First-principles data

Within HSE06@PBE, Si3C2Ge in C2 is found to have a calculated band gap of 0.94 eV.